Simulation summary

Crystal & Space group & Method & Result \\
\hline
ordered YTe0.25Se0.5S0.25 & P2/m, no. 10 & r2SCAN & mean net atomic charge of Y from Bader analysis 1.67 e; mean net atomic charge of Te from Bader analysis -1.50 e; mean net atomic charge of Se from Bader analysis -1.67 e; mean net atomic charge of S from Bader analysis -1.84 e \\
CsTlBe2F8 & C2/m, no. 12 & r2SCAN & mean net atomic charge of Cs from Bader analysis 0.95 e; mean net atomic charge of Tl from Bader analysis 2.02 e; mean net atomic charge of Be from Bader analysis 1.78 e; mean net atomic charge of F from Bader analysis -0.82 e \\
Pd3PtB & Imma, no. 74 & r2SCAN & mean net atomic charge of Pd from Bader analysis -0.03 e; mean net atomic charge of Pt from Bader analysis -0.39 e; mean net atomic charge of B from Bader analysis 0.48 e \\
LaAu3Ge2 & C2/m, no. 12 & r2SCAN & mean net atomic charge of La from Bader analysis 1.68 e; mean net atomic charge of Au from Bader analysis -0.64 e; mean net atomic charge of Ge from Bader analysis 0.12 e \\